Computed values

GaAlN<sub>2</sub> (space group P3m1, #156), temperature: 300
functional: Boltzmann equation in PET-MAD, on a structure that the potential relaxed and DFT didn't
isotropic average of the lattice thermal conductivity κ<sub>l</sub> at 300 K from MLP-based BTE calculations: 123.30 W/m-K
MLIP-BTE lattice thermal conductivity κ<sub>L</sub> in the best-conducting direction at 300 K: 148.56 W/m-K
Boltzmann-transport lattice thermal conductivity κ<sub>l</sub> along the poorest-conducting direction at 300 K from a machine-learned force field: 72.76 W/m-K
lattice thermal conductivity anisotropy ratio κ<sub>max</sub>/κ<sub>min</sub> at 300 K (BTE, machine-learned potential): 2.04
κ<sub>L</sub>,avg (300 K, isotopically pure, BTE, MLIP): 134.33 W/m-K
mean ratio of phonon linewidth to phonon frequency at 300 K from the Boltzmann equation with MLIP force constants: 0.23 %